Computed values

PET-MAD-S 1.6 (machine-learned potential) run on GeSi11 (#8) (remark: without LO-TO splitting) finished: ω_max(Γ) = 506 1/cm